r2SCAN run on Pd6Cu5Sb (space group Cmmm) finished: Sb-site Vzz = -7.05 ×10²¹ V/m², EFG asymmetry (Sb) = 0.11, abs(CQ) for Sb = 92.5 MHz, highest zero-field quadrupole resonance frequency of the Sb nuclei = 27.7 MHz
r2SCAN run on Pt2Ge (space group I4/mmm) finished: Ge-site Vzz = -2.63 ×10²¹ V/m², EFG asymmetry (Ge) = 0.00, abs(CQ) for Ge = 12.4 MHz, highest zero-field quadrupole resonance frequency of the Ge nuclei = 2.07 MHz
r2SCAN run on Eu4Cd2TlPb (space group P4/mmm) finished: Eu-site Vzz = 1.52 ×10²¹ V/m², EFG asymmetry (Eu) = 0.41, abs(CQ) for Eu = 33.1 MHz, highest zero-field quadrupole resonance frequency of the Eu nuclei = 9.64 MHz, Tl-site Vzz = -7.50 ×10²¹ V/m², EFG asymmetry (Tl) = 0.97
r2SCAN+rVV10 run on SrCaN (space group C2/m) finished: Sr-site Vzz = 2.36 ×10²¹ V/m², EFG asymmetry (Sr) = 0.65, abs(CQ) for Sr = 17.4 MHz, highest zero-field quadrupole resonance frequency of the Sr nuclei = 2.79 MHz, Ca-site Vzz = 1.58 ×10²¹ V/m², EFG asymmetry (Ca) = 0.64
r2SCAN run on MnCoB2 (space group Amm2) finished: Mn-site Vzz = 1.56 ×10²¹ V/m², EFG asymmetry (Mn) = 0.23, abs(CQ) for Mn = 12.4 MHz, highest zero-field quadrupole resonance frequency of the Mn nuclei = 3.69 MHz, Co-site Vzz = 6.14 ×10²¹ V/m², EFG asymmetry (Co) = 0.38
r2SCAN run on Ca3Ru2Ge4 (space group C2/m) finished: Ru-site Vzz = -3.68 ×10²¹ V/m², EFG asymmetry (Ru) = 0.59, abs(CQ) for Ru = 40.9 MHz, highest zero-field quadrupole resonance frequency of the Ru nuclei = 11.6 MHz
r2SCAN+rVV10 run on C16H8Cl2N2O2S2 (space group P-1) finished: O-site Vzz = -12.6 ×10²¹ V/m², EFG asymmetry (O) = 0.60, abs(CQ) for O = 7.77 MHz, highest zero-field quadrupole resonance frequency of the O nuclei = 2.20 MHz, N-site Vzz = -6.03 ×10²¹ V/m², EFG asymmetry (N) = 0.51
r2SCAN run on Y6As2P3Se (space group C2/m) finished: As-site Vzz = 0.43 ×10²¹ V/m², EFG asymmetry (As) = 0.93, abs(CQ) for As = 3.25 MHz, highest zero-field quadrupole resonance frequency of the As nuclei = 1.84 MHz, Se-site Vzz = -1.40 ×10²¹ V/m², EFG asymmetry (Se) = 0.00
r2SCAN run on ScMg2Ru (space group P4mm) finished: Sc-site Vzz = 2.09 ×10²¹ V/m², EFG asymmetry (Sc) = 0.00, abs(CQ) for Sc = 11.1 MHz, highest zero-field quadrupole resonance frequency of the Sc nuclei = 2.39 MHz, Ru-site Vzz = 7.97 ×10²¹ V/m², EFG asymmetry (Ru) = 0.00
r2SCAN+rVV10 run on Rb2CdU2Se6 (space group C2/m) finished: Rb-site Vzz = -4.91 ×10²¹ V/m², EFG asymmetry (Rb) = 0.19, abs(CQ) for Rb = 15.9 MHz, highest zero-field quadrupole resonance frequency of the Rb nuclei = 7.98 MHz, Cd-site Vzz = -1.84 ×10²¹ V/m², EFG asymmetry (Cd) = 0.78
r2SCAN run on HfZrSi2 (space group Pmc2_1) finished: Hf-site Vzz = -3.70 ×10²¹ V/m², EFG asymmetry (Hf) = 0.28, abs(CQ) for Hf = 302 MHz, highest zero-field quadrupole resonance frequency of the Hf nuclei = 64.2 MHz, Zr-site Vzz = -1.72 ×10²¹ V/m², EFG asymmetry (Zr) = 0.01
r2SCAN+rVV10 run on BaSc2Bi2O (space group P4/mmm) finished: Ba-site Vzz = -0.09 ×10²¹ V/m², EFG asymmetry (Ba) = 0.00, abs(CQ) for Ba = 0.524 MHz, highest zero-field quadrupole resonance frequency of the Ba nuclei = 0.262 MHz, Sc-site Vzz = -4.00 ×10²¹ V/m², EFG asymmetry (Sc) = 0.68
r2SCAN+U run on InMoO4 (space group Cmmm) finished: In-site Vzz = 3.17 ×10²¹ V/m², EFG asymmetry (In) = 0.78, abs(CQ) for In = 59.1 MHz, highest zero-field quadrupole resonance frequency of the In nuclei = 9.35 MHz, Mo-site Vzz = 6.09 ×10²¹ V/m², EFG asymmetry (Mo) = 0.20
r2SCAN run on MgTiNi2Sn2 (space group R3m) finished: Mg-site Vzz = -0.08 ×10²¹ V/m², EFG asymmetry (Mg) = 0.00, abs(CQ) for Mg = 0.396 MHz, highest zero-field quadrupole resonance frequency of the Mg nuclei = 0.119 MHz, Ti-site Vzz = 0.69 ×10²¹ V/m², EFG asymmetry (Ti) = 0.00
r2SCAN+rVV10 run on Ba4PS2 (space group Cmcm) finished: P-site Vzz = -3.68 ×10²¹ V/m², EFG asymmetry (P) = 0.83, S-site Vzz = -0.18 ×10²¹ V/m², EFG asymmetry (S) = 0.96, abs(CQ) for S = 0.310 MHz, highest zero-field quadrupole resonance frequency of the S nuclei = 0.177 MHz
r2SCAN run on ScZrCo2Al (space group Imm2) finished: Sc-site Vzz = -1.41 ×10²¹ V/m², EFG asymmetry (Sc) = 0.67, abs(CQ) for Sc = 7.51 MHz, highest zero-field quadrupole resonance frequency of the Sc nuclei = 1.53 MHz, Zr-site Vzz = 4.50 ×10²¹ V/m², EFG asymmetry (Zr) = 0.41
r2SCAN run on RhGa3 (space group Cmcm) finished: Rh-site Vzz = 4.94 ×10²¹ V/m², EFG asymmetry (Rh) = 0.02
r2SCAN run on Na2Ag3OsO6 (space group C2/m) finished: Na-site Vzz = 0.64 ×10²¹ V/m², EFG asymmetry (Na) = 0.00, abs(CQ) for Na = 1.62 MHz, highest zero-field quadrupole resonance frequency of the Na nuclei = 0.809 MHz
r2SCAN run on Na2NiRh2Se6 (space group C2/m) finished: Na-site Vzz = -0.35 ×10²¹ V/m², EFG asymmetry (Na) = 0.11, abs(CQ) for Na = 0.891 MHz, highest zero-field quadrupole resonance frequency of the Na nuclei = 0.446 MHz, Ni-site Vzz = 1.93 ×10²¹ V/m², EFG asymmetry (Ni) = 0.92
r2SCAN run on Ca2CuAu3Sn4 (space group P-4m2) finished: Ca-site Vzz = 0.96 ×10²¹ V/m², EFG asymmetry (Ca) = 0.10, abs(CQ) for Ca = 0.952 MHz, highest zero-field quadrupole resonance frequency of the Ca nuclei = 0.204 MHz, Cu-site Vzz = -0.80 ×10²¹ V/m², EFG asymmetry (Cu) = 0.00
r2SCAN run on Sc2HfRh3 (space group P4/mmm) finished: Sc-site Vzz = -0.06 ×10²¹ V/m², EFG asymmetry (Sc) = 0.00, abs(CQ) for Sc = 0.339 MHz, highest zero-field quadrupole resonance frequency of the Sc nuclei = 0.073 MHz, Hf-site Vzz = 2.60 ×10²¹ V/m², EFG asymmetry (Hf) = 0.00
r2SCAN+rVV10 run on RbTlAgCl6 (space group C2) finished: Ag-site Vzz = -8.56 ×10²¹ V/m², EFG asymmetry (Ag) = 0.05
r2SCAN run on KLi3PbO4 (space group P-1) finished: K-site Vzz = 1.70 ×10²¹ V/m², EFG asymmetry (K) = 0.24, abs(CQ) for K = 2.48 MHz, highest zero-field quadrupole resonance frequency of the K nuclei = 1.25 MHz, Pb-site Vzz = -18.5 ×10²¹ V/m², EFG asymmetry (Pb) = 0.71
r2SCAN+U run on LaNpCl6 (space group P-6) finished: La-site Vzz = -3.28 ×10²¹ V/m², EFG asymmetry (La) = 0.00, abs(CQ) for La = 16.3 MHz, highest zero-field quadrupole resonance frequency of the La nuclei = 3.50 MHz